Computed values

Q: What does DFT (PBEsol) give for trigonal Al3NPAs (space group P3m1, #156)?
A: The ρ_calc is 3.165 g/cm^3, the avg. NN distance r_NN is 2.148 Å, the cell length a is 3.653 Å, the lattice constant c is 9.117 Å and the mean radius of the first coordination shell around the aluminum site is 2.227 Å.

Task: estimate the DFT (PBE) result for trigonal Pb2MgS2Se (space group P3m1, #156).
Answer: ρ_calc 6.454 g/cm^3, avg. NN distance r_NN 2.852 Å, cell length a 4.107 Å, lattice constant c 10.25 Å and avg. NN distance at the Mg site (6 neighbors) 2.768 Å

Q: What does DFT (PBEsol) give for orthorhombic PbSnS2 (space group Imma, #74)?
A: The ρ_calc is 6.562 g/cm^3, the avg. NN distance r_NN is 2.893 Å, the cell length a is 8.231 Å, the cell length b is 11.64 Å and the lattice constant c is 8.237 Å.
In experiments on PbSnS2 (teallite, Pnma), the density is 6.36 g/cm³ (measured specific gravity).

Q: What does DFT (PBEsol) give for tetragonal PbSnO2S (space group I4mm, #107)?
A: The ρ_calc is 7.775 g/cm^3, the avg. NN distance r_NN is 2.350 Å, the cell length a is 3.679 Å, the lattice constant c is 12.31 Å and the avg. NN distance at the S site (12 neighbors) is 3.186 Å.

Q: What does DFT (PBEsol) give for rhombohedral GaSc3O6 (space group R3, #146)?
A: The ρ_calc is 4.494 g/cm^3, the avg. NN distance r_NN is 2.009 Å, the cell length a is 5.245 Å, the lattice constant c is 13.99 Å and the avg. NN distance at the Sc site (6 neighbors) is 2.119 Å.

Task: estimate the DFT (PBEsol) result for trigonal Co2PtSi6 (space group P-3m1, #164).
Answer: ρ_calc 6.506 g/cm^3, avg. NN distance r_NN 2.298 Å, cell length a 3.803 Å, lattice constant c 9.813 Å and avg. NN distance at the Pt site (8 neighbors) 2.494 Å

Task: estimate the DFT (PBEsol) result for rhombohedral GeVN2 (space group R-3m, #166).
Answer: ρ_calc 6.417 g/cm^3, avg. NN distance r_NN 2.110 Å, cell length a 2.917 Å, lattice constant c 15.97 Å and avg. NN distance at the Ge site (12 neighbors) 2.571 Å

Q: What does DFT (LDA) give for Ta3N5 (space group Imm2)?
A: The ρ_calc is 11.37 g/cm^3, the avg. NN distance r_NN is 2.008 Å, the cell length a is 3.383 Å, the cell length b is 10.55 Å, the lattice constant c is 5.017 Å and the mean radius of the first coordination shell around the tantalum site is 2.064 Å.
In experiments on Ta3N5 (Ti3O5 type, C2/m), the density is 10.04 g/cm³ (calculated from lattice constants, electron diffraction).

Task: estimate the DFT (PBE) result for hexagonal Pd4GeSi (space group P-6m2, #187).
Answer: ρ_calc 9.799 g/cm^3, avg. NN distance r_NN 2.571 Å, cell length a 4.259 Å, lattice constant c 5.680 Å and mean radius of the first coordination shell around the palladium site 2.794 Å

Q: What does DFT (PBE) give for c-BN?
A: The ρ_calc is 3.463 g/cm^3, the avg. NN distance r_NN is 1.569 Å, the cell length a is 3.624 Å and the avg. NN distance at the N site (4 neighbors) is 1.569 Å.
In the lab, it shows a density of 3.48 g/cm³ (cubic, zincblende, theoretical density) and a = 3.615 Å (cubic (fcc)).

Task: estimate the DFT (PBEsol) result for CsCl-type MnPd (+1.5% biaxial strain parallel to (001)).
Answer: ρ_calc 9.527 g/cm^3, avg. NN distance r_NN 2.635 Å, shortest bond length from Mn to its first coordination sphere 2.635 Å, d_max from Mn to its first coordination shell 2.635 Å and lattice strain Δd/d_0 of the (001) planes -3.777 %

Q: What does DFT (r2SCAN) give for orthorhombic Ni6Al2BiSb (space group Pmm2, #25)?
A: The ρ_calc is 8.360 g/cm^3, the avg. NN distance r_NN is 2.391 Å, the cell length a is 4.131 Å, the cell length b is 4.912 Å, the lattice constant c is 7.213 Å and the avg. NN distance at the Al site (8 neighbors) is 2.619 Å.

Task: estimate the DFT (PBEsol) result for trigonal LaYAl2O6 (space group P3m1, #156).
Answer: ρ_calc 5.338 g/cm^3, avg. NN distance r_NN 2.101 Å, cell length a 3.475 Å, lattice constant c 11.23 Å and avg. NN distance at the Al site (4 neighbors) 2.005 Å

Q: What does DFT (PBE) give for PtPdGeSi (space group P21)?
A: The ρ_calc is 9.954 g/cm^3, the avg. NN distance r_NN is 2.470 Å, the cell length a is 4.909 Å, the cell length b is 4.632 Å, the lattice constant c is 5.999 Å and the interaxial angle β in the conventional cell is 100.4 degrees.

Q: What does DFT (PBEsol) give for hexagonal Zr3Co3Ge2Si (space group P-6, #174)?
A: The ρ_calc is 7.773 g/cm^3, the avg. NN distance r_NN is 2.517 Å, the cell length a is 6.314 Å, the lattice constant c is 3.860 Å and the avg. NN distance at the Zr site (15 neighbors) is 2.956 Å.

Task: estimate the DFT (PBEsol) result for monoclinic Ca2HfRuO6 (space group C2/m, #12).
Answer: ρ_calc 6.320 g/cm^3, avg. NN distance r_NN 2.055 Å, cell length a 9.483 Å, cell length b 5.555 Å, lattice constant c 5.552 Å and interaxial angle β in the conventional cell 125.0 degrees